Relaxed structures from a DFT study of Al on Sc's site next to Zr on Sc's site in Sc2O3 (Ia-3)

They can include metastable forms and reference structures, such as a clean host or a free molecule. Learned potentials proposed many of the starting structures, and made any amorphous part.

A periodic cell (AlO96Sc62Zr, charge -1), relaxed in DD-r2SCAN (23.5% exact exchange):
160
Lattice="0 9.7988 9.7988 -9.7988 -9.7988 0 0 -9.7988 9.7988" pbc="T T T"
O -1.522 -1.138 1.061
O -3.833 -3.384 1.163
O -6.06 -5.962 1.531
Sc -0.388 0.024 2.437
Sc -7.347 -7.344 2.452
Sc -4.545 -4.898 2.452
Sc -2.445 -2.447 2.456
O -8.654 -8.737 3.38
O -6.064 -3.843 3.385
O -3.734 -1.083 3.383
O -5.971 -8.271 3.739
O -3.837 -6.417 3.739
O -1.053 -1.495 3.728
O -1.587 1.195 3.738
O -8.303 -6.067 3.841
O -3.382 -3.741 3.831
Sc -4.899 -2.453 4.548
Sc -0.022 2.427 4.505
Sc -7.358 -9.436 4.904
Sc -2.447 -5.251 4.902
Sc -7.355 -4.553 4.897
Sc -2.461 -0.324 4.89
Sc -9.769 -12.274 5.243
Sc -4.899 -7.348 5.253
O -8.28 -10.958 5.961
O -3.385 -8.638 5.97
O -6.415 -6.064 5.957
O -1.518 -3.738 5.963
O -3.358 1.154 5.98
O -1.053 3.376 6.042
O -8.745 -8.287 6.055
O -1.074 -6.417 6.068
O -5.966 -3.391 6.058
O -3.836 -1.514 6.055
O -8.649 -13.619 6.436
O -6.062 -8.733 6.414
O -3.739 -5.969 6.414
O -8.636 -3.837 6.413
O -1.159 -1.067 6.406
Sc -7.362 -12.277 7.32
Sc -9.452 -9.805 7.348
Sc -7.35 -7.35 7.345
Sc -5.249 -4.898 7.349
Sc -0.337 -4.887 7.347
Sc -7.343 -2.443 7.345
Sc -2.449 -2.447 7.349
Sc -4.552 0.028 7.318
Sc -2.474 2.434 7.329
Sc -0.352 4.896 7.346
Sc -4.55 -9.805 7.354
Sc -2.445 -7.345 7.351
O -8.658 -15.767 8.323
O -6.06 -10.865 8.283
O -1.174 -8.735 8.318
O -8.637 -5.965 8.275
O -3.738 -3.843 8.297
O -6.064 -1.06 8.274
O -1.161 1.069 8.29
O -8.73 -11.308 8.637
O -3.837 -8.291 8.65
O -5.956 -6.418 8.619
O -8.732 -1.518 8.627
O -3.833 1.521 8.641
O -1.067 6.416 8.628
O -6.412 -13.538 8.727
O -3.386 -10.957 8.739
O -8.282 -8.631 8.734
O -1.539 -6.062 8.737
O -6.413 -3.731 8.724
O -1.077 -3.39 8.651
O -3.387 -1.158 8.729
O -1.511 3.74 8.726
Sc -4.905 -12.248 9.444
Sc -9.791 -7.345 9.459
Sc -0.029 -7.331 9.476
Sc -4.894 -2.45 9.46
Sc -7.351 -15.05 9.802
Sc -7.336 -10.138 9.802
Sc -2.467 -9.419 9.83
Sc -7.361 -5.239 9.775
Sc -2.462 -4.568 9.838
Sc -7.348 -0.341 9.788
Sc -2.449 0.35 9.793
Sc -2.449 5.251 9.795
Sc -9.797 -12.247 10.145
Sc -0.003 7.363 10.14
Sc -4.867 -7.361 10.153
Sc -4.897 2.455 10.159
O -8.295 -3.715 10.845
O -8.291 -13.538 10.863
O -6.361 -8.624 10.858
O -5.97 -1.479 10.95
O -1.514 -1.162 10.869
O -6.413 1.174 10.868
O -3.381 3.74 10.867
O -8.723 -16.217 10.97
O -5.962 -11.312 10.96
O -1.156 -8.181 11.014
O -8.709 -6.392 10.962
O -3.294 -6.131 10.989
O -3.84 -3.394 10.968
O -1.06 1.517 10.965
O -6.026 -5.939 11.224
O -8.63 -10.861 11.313
O -1.164 -3.828 11.322
O -8.659 -1.026 11.283
O -3.732 1.064 11.316
O -1.166 5.977 11.304
O -3.676 -8.666 11.399
Sc -9.462 -14.718 12.242
Sc -7.347 -12.25 12.248
Al -2.403 -7.39 12.244
Sc -9.453 -4.892 12.248
Sc -2.463 -2.461 12.229
Sc -7.382 -2.399 12.24
Sc -5.253 0.009 12.244
Sc -5.224 -9.79 12.254
Sc -7.27 -7.278 12.336
Sc -0.336 0.007 12.254
Sc -2.446 2.451 12.251
Zr -4.604 -5.085 12.444
O -1.17 -6.061 13.081
O -6.03 -3.674 13.06
O -8.629 -8.726 13.199
O -3.736 -1.077 13.183
O -1.182 3.84 13.18
O -8.742 -13.195 13.534
O -5.963 -8.368 13.534
O -3.604 -6.629 13.479
O -8.71 -3.39 13.517
O -1.07 -1.517 13.536
O -6.416 -10.988 13.637
O -8.355 -6.066 13.639
O -3.392 -3.802 13.649
O -6.416 -1.122 13.636
O -1.519 1.159 13.631
Sc -4.91 -2.421 14.339
Sc 0 2.445 14.355
Sc -7.166 -4.652 14.566
Sc -7.348 -9.462 14.706
Sc -2.398 -5.312 14.695
Sc -2.446 -0.353 14.696
Sc -4.994 -7.208 14.942
Sc 0 -2.453 15.046
O -8.296 -10.969 15.765
O -1.509 -3.751 15.752
O -5.945 -3.393 15.83
O -8.752 -8.3 15.88
O -6.502 -6.055 15.906
O -3.832 -1.507 15.859
O -6.076 -8.72 16.206
O -3.741 -5.95 16.174
O -1.169 -1.069 16.214
Sc -5.263 -4.907 17.148
Sc -2.457 -2.455 17.145
Sc -9.461 -9.798 17.159
Sc -7.356 -7.366 17.18
O -3.735 -3.834 18.086
O -5.964 -6.416 18.474
O -8.323 -8.641 18.568

A periodic cell (AlO96Sc62Zr, charge +1), relaxed in r2SCAN:
160
Lattice="0 9.8338 9.8338 -9.8338 -9.8338 0 0 -9.8338 9.8338" pbc="T T T"
O -1.518 -1.171 1.07
O -3.846 -3.412 1.171
O -6.088 -5.978 1.475
Sc -7.41 -7.368 2.486
Sc -4.564 -4.89 2.477
Sc -2.454 -2.456 2.461
Sc -0.357 0.001 2.455
O -8.666 -8.758 3.393
O -6.089 -3.857 3.394
O -3.747 -1.07 3.4
O -5.992 -8.31 3.739
O -3.85 -6.438 3.735
O -1.07 -1.517 3.749
O -8.318 -6.083 3.84
O -3.403 -3.75 3.851
O -1.522 1.171 3.854
Sc -4.922 -2.452 4.568
Sc -0.012 2.458 4.564
Sc -7.377 -9.479 4.925
Sc -2.458 -5.27 4.923
Sc -7.38 -4.559 4.921
Sc -2.465 -0.349 4.917
Sc -4.917 -7.375 5.271
Sc -0.003 -2.458 5.27
O -8.311 -11.001 5.987
O -3.398 -8.665 5.987
O -6.439 -6.085 5.98
O -1.516 -3.753 5.983
O -3.431 1.171 5.987
O -8.771 -8.313 6.083
O -1.076 -6.438 6.082
O -5.992 -3.396 6.084
O -3.863 -1.512 6.089
O -1.079 3.4 6.084
O -8.666 -13.674 6.44
O -6.086 -8.768 6.435
O -3.749 -5.988 6.436
O -8.669 -3.838 6.436
O -1.172 -1.065 6.436
Sc -7.378 -12.292 7.375
Sc -9.478 -9.836 7.374
Sc -4.563 -9.836 7.379
Sc -7.376 -7.374 7.376
Sc -2.456 -7.377 7.377
Sc -5.271 -4.917 7.376
Sc -0.332 -4.937 7.363
Sc -7.377 -2.46 7.373
Sc -2.455 -2.462 7.375
Sc -4.589 0.001 7.365
Sc -2.443 2.464 7.352
Sc -0.354 4.924 7.372
O -8.605 -15.914 8.206
O -6.083 -10.916 8.316
O -1.138 -8.769 8.311
O -8.67 -5.983 8.313
O -3.746 -3.849 8.314
O -6.085 -1.077 8.311
O -1.174 1.068 8.311
O -8.761 -11.355 8.664
O -3.837 -8.316 8.667
O -5.984 -6.439 8.664
O -1.057 -3.406 8.66
O -8.769 -1.487 8.663
O -3.848 1.537 8.67
O -1.066 6.438 8.665
O -6.439 -13.619 8.764
O -3.398 -11.008 8.77
O -8.316 -8.666 8.768
O -1.481 -6.09 8.769
O -6.439 -3.748 8.765
O -3.403 -1.155 8.761
O -1.529 3.747 8.764
Sc -9.804 -17.231 9.441
Sc -4.916 -12.301 9.482
Sc -9.83 -7.373 9.481
Sc -4.914 -2.461 9.482
Sc -7.428 -15.122 9.792
Sc -7.371 -10.188 9.836
Sc -2.45 -9.48 9.835
Sc -7.374 -5.272 9.834
Sc -2.451 -4.57 9.83
Sc -7.38 -0.348 9.801
Sc -2.427 0.332 9.829
Sc -2.446 5.284 9.819
Sc -9.833 -12.293 10.181
Sc -4.915 -7.379 10.188
Sc -9.831 -2.449 10.186
Zr -4.936 2.45 10.174
O -8.32 -13.591 10.886
O -6.435 -8.67 10.913
O -3.397 -6.088 10.898
O -8.314 -3.744 10.9
O -1.514 -1.167 10.901
O -6.419 1.186 10.898
O -3.432 3.724 10.874
O -8.769 -16.271 10.979
O -5.981 -11.359 11.006
O -1.055 -8.316 10.994
O -8.765 -6.441 11.002
O -3.849 -3.397 11.001
O -5.987 -1.504 11
O -1.067 1.517 11.009
O -8.661 -1.054 11.344
O -3.76 1.066 11.336
O -1.168 5.982 11.348
O -8.662 -10.9 11.355
O -3.745 -8.769 11.355
O -6.087 -5.99 11.354
O -1.171 -3.846 11.351
Sc -9.49 -14.743 12.286
Sc -7.377 -12.287 12.294
Sc -5.269 -9.835 12.302
Sc -7.373 -7.378 12.294
Sc -2.463 -7.374 12.291
Sc -9.477 -4.915 12.289
Sc -4.569 -4.92 12.291
Sc -7.379 -2.464 12.294
Sc -2.46 -2.462 12.291
Sc -5.276 -0.031 12.319
Sc -0.34 -0.003 12.306
Sc -2.425 2.451 12.324
O -1.173 -5.98 13.234
O -6.091 -3.859 13.241
O -3.751 -1.065 13.232
O -1.165 3.847 13.231
O -8.662 -8.771 13.27
O -8.769 -13.231 13.578
O -5.981 -8.313 13.613
O -3.864 -6.432 13.593
O -8.768 -3.402 13.586
O -1.07 -1.516 13.58
O -6.435 -10.996 13.696
O -8.311 -6.085 13.676
O -3.4 -3.744 13.682
O -6.436 -1.173 13.69
O -1.512 1.174 13.695
Sc -9.804 -7.363 14.425
Sc -4.919 -2.473 14.404
Sc -2.472 -5.265 14.745
Sc -7.356 -9.444 14.784
Sc -7.39 -4.587 14.77
Sc -2.458 -0.353 14.759
Sc -4.953 -7.358 15.146
Sc -0.003 -2.447 15.104
O -8.313 -10.975 15.817
O -1.521 -3.744 15.817
O -6.55 -6.136 15.928
O -5.978 -3.432 15.922
O -3.852 -1.521 15.921
O -8.671 -8.202 15.972
O -3.776 -5.982 16.277
O -1.16 -1.055 16.269
O -6.135 -8.672 16.385
Sc -9.442 -9.801 17.19
Al -7.391 -7.385 17.191
Sc -5.307 -4.932 17.208
Sc -2.459 -2.454 17.206
O -3.757 -3.862 18.15
O -8.197 -8.618 18.508
O -6.069 -6.567 18.462

A periodic cell (AlO96Sc62Zr, net moment 1 μB), relaxed in r2SCAN:
160
Lattice="0 9.8338 9.8338 -9.8338 -9.8338 0 0 -9.8338 9.8338" pbc="T T T"
O -1.525 -1.143 1.064
O -3.848 -3.396 1.169
O -6.084 -5.983 1.532
Sc -0.391 0.025 2.444
Sc -7.374 -7.371 2.461
Sc -4.561 -4.915 2.462
Sc -2.456 -2.456 2.462
O -8.687 -8.771 3.394
O -6.088 -3.853 3.399
O -3.748 -1.079 3.396
O -1.06 -1.494 3.742
O -5.992 -8.306 3.753
O -3.85 -6.438 3.752
O -3.393 -3.749 3.849
O -1.607 1.206 3.753
O -8.338 -6.089 3.856
Sc -0.021 2.435 4.521
Sc -4.918 -2.46 4.565
Sc -7.386 -9.471 4.923
Sc -2.457 -5.27 4.919
Sc -7.381 -4.568 4.916
Sc -2.472 -0.327 4.903
Sc -9.825 -12.299 5.263
Sc -4.918 -7.374 5.274
O -8.315 -11.003 5.983
O -3.398 -8.667 5.993
O -6.438 -6.087 5.984
O -1.519 -3.747 5.985
O -3.393 1.173 5.988
O -8.778 -8.317 6.08
O -1.071 -6.44 6.09
O -5.983 -3.402 6.085
O -3.851 -1.516 6.082
O -1.056 3.388 6.066
O -8.66 -13.69 6.427
O -6.087 -8.767 6.44
O -3.748 -5.986 6.442
O -8.664 -3.85 6.437
O -1.171 -1.063 6.429
Sc -7.384 -12.308 7.361
Sc -9.485 -9.838 7.373
Sc -4.566 -9.839 7.382
Sc -7.376 -7.378 7.374
Sc -2.454 -7.375 7.375
Sc -5.268 -4.917 7.378
Sc -0.342 -4.911 7.371
Sc -7.371 -2.454 7.372
Sc -2.459 -2.455 7.376
Sc -4.566 0.012 7.36
Sc -2.474 2.447 7.365
Sc -0.352 4.917 7.373
O -8.679 -15.819 8.337
O -6.087 -10.906 8.311
O -1.177 -8.769 8.347
O -8.665 -5.982 8.31
O -3.747 -3.857 8.337
O -6.084 -1.067 8.312
O -1.172 1.069 8.314
O -8.766 -11.356 8.664
O -3.854 -8.319 8.685
O -5.978 -6.437 8.67
O -1.071 -3.404 8.674
O -8.766 -1.521 8.658
O -3.849 1.524 8.668
O -1.068 6.438 8.658
O -6.436 -13.585 8.759
O -3.4 -10.998 8.773
O -8.315 -8.664 8.769
O -1.535 -6.084 8.765
O -6.437 -3.745 8.764
O -3.401 -1.171 8.771
O -1.52 3.75 8.756
Sc -4.919 -12.293 9.48
Sc -0.023 -7.362 9.506
Sc -4.92 -2.46 9.491
Sc -0.001 2.458 9.481
Sc -7.376 -15.104 9.837
Sc -7.368 -10.186 9.833
Sc -7.387 -5.264 9.814
Sc -7.376 -0.344 9.827
Sc -2.463 0.354 9.831
Sc -2.458 5.271 9.832
Sc -2.474 -9.451 9.863
Sc -2.452 -4.584 9.852
Sc -9.831 -12.294 10.186
Sc -4.889 -7.394 10.197
Sc -4.916 2.463 10.194
Sc -0.003 7.388 10.179
O -8.321 -13.584 10.901
O -6.398 -8.66 10.891
O -8.32 -3.736 10.889
O -1.53 -1.173 10.908
O -6.436 1.175 10.906
O -3.393 3.75 10.904
O -8.757 -16.274 11.007
O -5.979 -11.348 11.004
O -8.751 -6.429 10.998
O -3.303 -6.146 11.009
O -3.879 -3.451 11.037
O -5.985 -1.501 10.999
O -1.064 1.518 11.003
O -1.16 -8.207 11.053
O -6.059 -5.978 11.327
O -8.684 -1.037 11.332
O -1.169 5.996 11.348
O -8.666 -10.899 11.352
O -3.692 -8.688 11.448
O -1.176 -3.843 11.36
O -3.746 1.066 11.359
Sc -9.497 -14.772 12.286
Sc -7.375 -12.292 12.294
Sc -5.245 -9.821 12.301
Sc -7.365 -7.369 12.322
Al -2.415 -7.418 12.289
Sc -9.483 -4.911 12.288
Sc -2.459 -2.457 12.284
Sc -7.404 -2.419 12.284
Sc -5.273 0.009 12.291
Sc -0.352 0.001 12.294
Sc -2.456 2.46 12.295
Zr -4.564 -5.048 12.413
O -1.192 -6.083 13.125
O -8.666 -8.765 13.233
O -6.077 -3.752 13.152
O -3.75 -1.083 13.231
O -1.173 3.853 13.231
O -3.661 -6.621 13.512
O -8.776 -13.24 13.581
O -5.993 -8.34 13.575
O -8.76 -3.4 13.571
O -1.077 -1.527 13.582
O -6.434 -11.008 13.686
O -8.336 -6.091 13.676
O -3.407 -3.806 13.707
O -6.441 -1.144 13.688
O -1.521 1.165 13.685
Sc -4.932 -2.431 14.398
Sc -0.001 2.458 14.403
Sc -7.302 -4.6 14.696
Sc -7.375 -9.487 14.758
Sc -2.402 -5.327 14.75
Sc -2.457 -0.354 14.754
Sc -9.831 -12.295 15.103
Sc -4.958 -7.313 15.051
O -8.32 -11.005 15.819
O -1.514 -3.763 15.805
O -8.777 -8.323 15.929
O -6.489 -6.085 15.899
O -5.975 -3.403 15.898
O -3.852 -1.516 15.919
O -3.751 -5.972 16.226
O -6.089 -8.758 16.262
O -1.174 -1.069 16.271
Sc -9.491 -9.832 17.219
Sc -7.381 -7.383 17.229
Sc -5.277 -4.922 17.209
Sc -2.464 -2.462 17.209
O -3.747 -3.853 18.148
O -5.982 -6.438 18.52
O -8.34 -8.666 18.625

A periodic cell (AlO96Sc62Zr, charge -1), relaxed in r2SCAN:
160
Lattice="0 9.8338 9.8338 -9.8338 -9.8338 0 0 -9.8338 9.8338" pbc="T T T"
O -1.527 -1.143 1.063
O -3.849 -3.395 1.169
O -6.084 -5.981 1.536
Sc -0.391 0.023 2.446
Sc -7.374 -7.37 2.461
Sc -4.559 -4.915 2.461
Sc -2.454 -2.455 2.464
O -8.684 -8.77 3.392
O -6.087 -3.86 3.397
O -3.745 -1.084 3.395
O -1.055 -1.5 3.74
O -5.991 -8.301 3.751
O -3.854 -6.44 3.751
O -3.393 -3.752 3.847
O -1.595 1.201 3.752
O -8.334 -6.09 3.857
Sc -0.021 2.435 4.52
Sc -4.917 -2.461 4.563
Sc -7.385 -9.468 4.922
Sc -2.456 -5.272 4.919
Sc -7.381 -4.567 4.915
Sc -2.469 -0.327 4.908
Sc -9.806 -12.316 5.264
Sc -4.917 -7.374 5.273
O -8.31 -10.999 5.98
O -3.397 -8.667 5.989
O -6.439 -6.087 5.976
O -1.525 -3.75 5.982
O -3.368 1.16 5.998
O -8.779 -8.317 6.079
O -1.075 -6.44 6.091
O -5.985 -3.403 6.081
O -3.852 -1.52 6.078
O -1.055 3.388 6.066
O -6.086 -8.766 6.437
O -3.751 -5.988 6.438
O -8.665 -3.853 6.436
O -1.165 -1.069 6.43
O -8.678 -13.671 6.459
Sc -7.39 -12.32 7.347
Sc -4.566 0.026 7.346
Sc -9.485 -9.839 7.375
Sc -4.565 -9.84 7.38
Sc -7.376 -7.377 7.372
Sc -2.453 -7.371 7.376
Sc -5.269 -4.916 7.376
Sc -0.34 -4.905 7.373
Sc -7.369 -2.452 7.372
Sc -2.457 -2.456 7.375
Sc -2.482 2.441 7.356
Sc -0.355 4.914 7.373
O -6.084 -10.902 8.312
O -1.18 -8.769 8.346
O -8.666 -5.984 8.303
O -3.75 -3.859 8.327
O -6.087 -1.062 8.303
O -1.167 1.07 8.32
O -8.686 -15.821 8.351
O -5.976 -6.442 8.647
O -8.764 -11.349 8.666
O -3.853 -8.321 8.678
O -1.077 -3.402 8.679
O -8.765 -1.525 8.656
O -3.849 1.527 8.67
O -1.069 6.44 8.657
O -6.436 -13.585 8.759
O -3.398 -10.998 8.771
O -8.311 -8.66 8.769
O -1.544 -6.086 8.77
O -6.437 -3.743 8.758
O -3.398 -1.165 8.764
O -1.516 3.752 8.76
Sc -4.923 -12.292 9.477
Sc -9.825 -7.37 9.493
Sc -0.028 -7.36 9.507
Sc -4.913 -2.459 9.492
Sc -7.378 -15.106 9.837
Sc -7.361 -10.175 9.837
Sc -7.389 -5.26 9.81
Sc -7.374 -0.344 9.823
Sc -2.458 0.353 9.829
Sc -2.458 5.271 9.83
Sc -2.476 -9.451 9.864
Sc -2.469 -4.583 9.869
Sc -9.831 -12.29 10.183
Sc -4.886 -7.39 10.188
Sc -4.915 2.464 10.196
Sc -0.003 7.389 10.177
O -8.321 -13.585 10.899
O -6.381 -8.654 10.892
O -8.323 -3.726 10.882
O -1.521 -1.169 10.906
O -6.437 1.18 10.905
O -3.393 3.751 10.903
O -8.757 -16.275 11.011
O -5.981 -11.355 11.001
O -8.744 -6.412 11.002
O -3.301 -6.153 11.025
O -3.86 -3.411 11.012
O -5.988 -1.486 10.991
O -1.061 1.522 11.007
O -1.156 -8.21 11.054
O -6.046 -5.956 11.264
O -8.688 -1.027 11.324
O -1.172 5.997 11.345
O -8.659 -10.898 11.354
O -3.685 -8.696 11.441
O -1.171 -3.844 11.362
O -3.744 1.065 11.357
Sc -9.496 -14.771 12.287
Sc -7.373 -12.294 12.292
Sc -5.243 -9.824 12.296
Al -2.41 -7.417 12.287
Sc -9.487 -4.91 12.29
Sc -2.47 -2.467 12.271
Sc -7.409 -2.409 12.286
Sc -5.274 0.01 12.288
Sc -0.338 0.008 12.299
Sc -2.456 2.46 12.295
Sc -7.291 -7.298 12.384
Zr -4.608 -5.097 12.476
O -1.178 -6.082 13.127
O -6.052 -3.695 13.108
O -8.659 -8.761 13.249
O -3.748 -1.079 13.229
O -1.189 3.855 13.226
O -3.626 -6.649 13.526
O -8.776 -13.242 13.58
O -5.979 -8.397 13.582
O -8.746 -3.401 13.566
O -1.071 -1.524 13.582
O -6.439 -11.029 13.688
O -8.386 -6.087 13.691
O -3.402 -3.813 13.701
O -6.44 -1.129 13.687
O -1.526 1.165 13.682
Sc -4.927 -2.429 14.389
Sc 0 2.453 14.404
Sc -7.204 -4.657 14.621
Sc -2.455 -0.356 14.749
Sc -7.375 -9.495 14.757
Sc -2.407 -5.331 14.751
Sc -5.009 -7.244 15.007
Sc 0 -2.461 15.102
O -8.325 -11.01 15.819
O -1.516 -3.763 15.807
O -8.784 -8.329 15.939
O -5.967 -3.403 15.888
O -3.848 -1.514 15.918
O -6.523 -6.076 15.955
O -3.754 -5.97 16.234
O -6.097 -8.753 16.265
O -1.175 -1.07 16.273
Sc -9.493 -9.833 17.22
Sc -7.381 -7.392 17.239
Sc -5.284 -4.923 17.209
Sc -2.466 -2.464 17.207
O -3.747 -3.85 18.15
O -5.983 -6.44 18.536
O -8.352 -8.67 18.636
